First-principles data

r2SCAN with half a core hole run on InGaZnO4 (amorphous, quench rate = 3 K/ps), O atom (neighbours Ga at 2.00 Å (which has 5 O), Zn at 2.00 Å (4 O), Zn at 2.06 Å (4 O), In at 2.36 Å (6 O)), defect-free, quenched sample 3, 1 eV broadening, energy scale calibrated to ZnO's measured peak (remark: such values missed their lab check; a learned potential made the glass) finished: O K-edge XANES onset energy at σ = 0.25 Mb = 531.98 eV, normalized first moment of the O K-edge XAS spectrum over 528–548 eV = 538.51 eV, O K-edge NEXAFS peak position (1st of 3) = 534.5 eV, E_peak (O K-edge XAS, 2nd of 3 peaks) = 536.7 eV, position of the 3rd of 3 oxygen K-edge X-ray absorption peaks = 538.8 eV